First-principles data

FePt2Ni (No. 47), (110)-oriented surface, film 4.3 angstroms in thickness
functional: DFT-PBEsol
net magnetic moment μ: 1.16 μB/atom

Li2FeCoO4 (C2/m), (010) surface, 5.6 Å film
functional: PBE+U
net magnetic moment μ: 1.00 μB/atom

MoFe (No. 67), (010)-oriented surface, film 4.2 angstroms in thickness
functional: DFT-PBEsol
net magnetic moment μ: 1.10 μB/atom

CsCrP2Te7 (C2)
functional: PW91
net magnetic moment μ: 0.27 μB/atom

VOCl (vanadium(III) oxychloride) (No. 59)
functional: r²SCAN+rVV10
net magnetic moment μ: 0.67 μB/atom

EuZn3 (No. 225), (110)-oriented surface, film 7.0 angstroms in thickness
functional: DFT-PBEsol
net magnetic moment μ: 1.80 μB/atom

NiSi (nickel monosilicide), (010)-oriented film, ~10 Å thick, outermost Ni replaced by Co
functional: DFT-PBEsol
net magnetic moment μ: 0.05 μB/atom

Pt2Ni, (0001)-oriented film, slab thickness ca. 13 Å, Miller indices {111} referred to the underlying cubic lattice
functional: DFT-PBE
net magnetic moment μ: 0.47 μB/atom